DFT results

YI3 (P63/m), on the lattice of NpI3 by PBEsol+U -> theoretical bandgap energy 2.27 eV